First-principles data

DFT (r2SCAN) run on fluorite-type PtSn2(1 1 0) slab, top layer PtSn2, then PtSn2 finished: surface energy σ = 0.65 J m⁻²
r²SCAN+U run on iron orthogermanate (Fe2GeO4) (space group I4_1/a, #88), (0 0 1) slab, top layer a half-occupied layer of Fe2O4, then Ge, Fe2O4 and Ge finished: surface energy σ = 1.16 J m⁻²
DFT (r2SCAN) run on BaAl4S7 (space group Pmn21), (110) surface, ending in Al over S finished: surface energy σ = 0.64 J m⁻²
DFT (r2SCAN) run on YbAl2Ge2 (space group P-3m1), (0001) surface, ending in Al over Ge finished: surface energy σ = 0.90 J m⁻²
DFT (r2SCAN) run on Al2Ga4La3(0 0 1) slab (space group C2/m, #12), top layer Ga, then La finished: surface energy σ = 1.01 J m⁻²
DFT (r2SCAN) run on LaYO2(O2) (space group Cm), (010) surface, ending in LaYO2(O2) over LaYO2(O2) finished: surface energy σ = 1.13 J m⁻²
r²SCAN+U run on Nb9WO25 (space group C2), (10-1) surface, ending in O over Nb, O (out of NbO), half a plane of O, Nb (out of NbO), O, O and O finished: surface energy σ = 0.93 J m⁻²
DFT (r2SCAN) run on double perovskite Ba2YSbO6 (space group Fm-3m), (110) surface, ending in 2 O over Ba2YSbO2 finished: surface energy σ = 1.62 J m⁻²
DFT (r2SCAN) run on SrRu2Zn2B (space group P4/mmm), (001) surface, ending in half a plane of Sr over Zn finished: surface energy σ = 1.12 J m⁻²
DFT (r2SCAN) run on V3GaN (space group Cmcm), (130) surface, ending in Ga over 3 V finished: surface energy σ = 1.77 J m⁻²
r²SCAN+rVV10 run on americium antimonide (AmSb) (space group Fm-3m, #225), (1 1 1) slab, top layer a half-occupied layer of Sb, then Am finished: surface energy σ = 1.33 J m⁻²
DFT (r2SCAN) run on CaSi2B2O8 (space group Pnma), (100) surface, ending in O over 2 B, 2 O and 2 O finished: surface energy σ = 0.75 J m⁻²
DFT (r2SCAN) run on Os2Sm(0001) slab (space group P6_3/mmc, #194), top layer a half-occupied layer of Os, then Sm finished: surface energy σ = 1.91 J m⁻²
r²SCAN+rVV10 run on AuCaTe3Y(1 0 -1) slab (space group P2_1/m, #11), top layer Ca, then Te finished: surface energy σ = 0.48 J m⁻²
DFT (r2SCAN) run on MnPd4(1 2 1) slab (space group I4/m, #87), top layer MnPd4, then MnPd4 finished: surface energy σ = 1.50 J m⁻²
r²SCAN+rVV10 run on KSn2Cl5 (space group I4/mcm), (001) surface, ending in half a plane of K over 2 Cl finished: surface energy σ = 0.24 J m⁻²